First-principles data

rhombohedral scandium copper carbide (Sc₂Cu₂C) (R-3m), using the Sc₂Ag₂C cell parameters | PBEsol | c-axis resistivity scaling figure of merit (ρ0λ): 40.92 10⁻¹⁶ Ω m²
tetragonal intermetallic AgPd (P4/nmm), 2/2 superlattice | PBEsol | c-axis resistivity scaling figure of merit (ρ0λ): 12.58 10⁻¹⁶ Ω m²
tetragonal CoAl (cobalt aluminide) (P4/mmm) | PBEsol | c-axis resistivity scaling figure of merit (ρ0λ): 16.93 10⁻¹⁶ Ω m²
tetragonal platinum palladium silicide (PtPdSi) (P4/nmm) | r2SCAN | c-axis resistivity scaling figure of merit (ρ0λ): 43.66 10⁻¹⁶ Ω m²
hexagonal intermetallic SrCuSn (P6₃/mmc) | r2SCAN | c-axis resistivity scaling figure of merit (ρ0λ): 68.91 10⁻¹⁶ Ω m²
rhombohedral scandium nitride (Sc₃N₂) (R-3m) | r2SCAN | c-axis resistivity scaling figure of merit (ρ0λ): 66.75 10⁻¹⁶ Ω m²
tetragonal intermetallic BaAuSn₃ (I4mm) | r2SCAN | c-axis resistivity scaling figure of merit (ρ0λ): 81.70 10⁻¹⁶ Ω m²
ZrTa2CN2 (I4mm) | r2SCAN | c-axis resistivity scaling figure of merit (ρ0λ): 78.42 10⁻¹⁶ Ω m²
TiC (P6/mmm), on the lattice of TiO | r2SCAN | c-axis resistivity scaling figure of merit (ρ0λ): 5.026 10⁻¹⁶ Ω m²
tetragonal intermetallic Mg₃Zr₂Ru (P4/mmm) | PBEsol | c-axis resistivity scaling figure of merit (ρ0λ): 33.33 10⁻¹⁶ Ω m²
tetragonal zirconium nickel silicide (Zr₄NiSi) (I422) | r2SCAN | c-axis resistivity scaling figure of merit (ρ0λ): 13.84 10⁻¹⁶ Ω m²
hexagonal intermetallic LaPt₃Al₂ (P6/mmm) | PBEsol | c-axis resistivity scaling figure of merit (ρ0λ): 6.530 10⁻¹⁶ Ω m²
rhombohedral intermetallic Mg₅Zn (R32) | r2SCAN | c-axis resistivity scaling figure of merit (ρ0λ): 10.88 10⁻¹⁶ Ω m²
tetragonal intermetallic Hf₂Co (I4/mcm) | r2SCAN | c-axis resistivity scaling figure of merit (ρ0λ): 15.56 10⁻¹⁶ Ω m²
hexagonal niobium phosphide (Nb₂P₃) (P-6m2) | PBEsol (remark: doubtful) | c-axis resistivity scaling figure of merit (ρ0λ): 23.90 10⁻¹⁶ Ω m²
Mg3Ti2Ru (P4/mmm), on the lattice of Mg3Sc2Ru | PBEsol | c-axis resistivity scaling figure of merit (ρ0λ): 20.50 10⁻¹⁶ Ω m²
tetragonal intermetallic HfZr₄Ga (P4/mmm) | PBEsol | c-axis resistivity scaling figure of merit (ρ0λ): 24.68 10⁻¹⁶ Ω m² | Voigt-Reuss-Hill Poisson ratio ν_VRH: 0.348 | polycrystalline longitudinal sound velocity: 4.337 km/s | polycrystalline transverse sound velocity: 2.096 km/s | ΘD (elastic): 254.8 K
tetragonal intermetallic YHfNi (P4/nmm) | r2SCAN | c-axis resistivity scaling figure of merit (ρ0λ): 15.43 10⁻¹⁶ Ω m²
LaNiZn4 (P-6m2) | r2SCAN | c-axis resistivity scaling figure of merit (ρ0λ): 10.76 10⁻¹⁶ Ω m²
trigonal Zr₂MoC₂N (P-3m1) | r2SCAN | c-axis resistivity scaling figure of merit (ρ0λ): 32.40 10⁻¹⁶ Ω m²
tetragonal titanium lithium antimonide (Ti₂LiSb₃) (P-4m2), using the Ti₂ZnSb₃ cell parameters | r2SCAN | c-axis resistivity scaling figure of merit (ρ0λ): 42.91 10⁻¹⁶ Ω m²
hexagonal intermetallic Ti₂Zn₂InGa (P-6m2) | r2SCAN | c-axis resistivity scaling figure of merit (ρ0λ): 50.50 10⁻¹⁶ Ω m²
trigonal scandium lanthanum aluminum silicide (ScLaAl₂Si₂) (P-3m1) | PBEsol | c-axis resistivity scaling figure of merit (ρ0λ): 36.55 10⁻¹⁶ Ω m² | Voigt-Reuss-Hill Poisson ratio ν_VRH: 0.224 | polycrystalline longitudinal sound velocity: 6.320 km/s | polycrystalline transverse sound velocity: 3.770 km/s | ΘD (elastic): 459.7 K
rhombohedral barium copper germanide (BaCuGe₂) (R-3m) | r2SCAN | c-axis resistivity scaling figure of merit (ρ0λ): 27.65 10⁻¹⁶ Ω m²